DFT results

r2SCAN run on cubic barium indium tantalate (No. 225) finished: misfit strain for the best symmetry-preserving match to 4H-SiC(0001) = 4.8 %, area of the smallest cell lattice-matched to 4H-SiC(0001) to within 2% = 172 Å², misfit strain for the best simple symmetry-preserving match to 4H-SiC(0001) = 4.8 %, lattice mismatch strain on 4H-SiC(0001) (best simple match) = 4.8 %
r2SCAN run on BZT (barium zinc tantalate) finished: misfit strain for the best symmetry-preserving match to 4H-SiC(0001) = 6.4 %, area of the smallest cell lattice-matched to 4H-SiC(0001) to within 2% = 123 Å², misfit strain for the best simple symmetry-preserving match to 4H-SiC(0001) = 6.4 %, lattice mismatch strain on 4H-SiC(0001) (best simple match) = 6.4 %
r2SCAN run on rhombohedral Sc₅Ti₃N₈ (No. 166) finished: misfit strain for the best symmetry-preserving match to 4H-SiC(0001) = 0.6 %, area of the smallest cell lattice-matched to 4H-SiC(0001) to within 2% = 33 Å², misfit strain for the best simple symmetry-preserving match to 4H-SiC(0001) = 0.6 %, lattice mismatch strain on 4H-SiC(0001) (best simple match) = 0.6 %
r2SCAN run on rhombohedral Y₅Hf₃N₈ (No. 166) finished: misfit strain for the best symmetry-preserving match to 4H-SiC(0001) = 7.8 %, area of the smallest cell lattice-matched to 4H-SiC(0001) to within 2% = 156 Å², misfit strain for the best simple symmetry-preserving match to 4H-SiC(0001) = 7.8 %, lattice mismatch strain on 4H-SiC(0001) (best simple match) = 7.8 %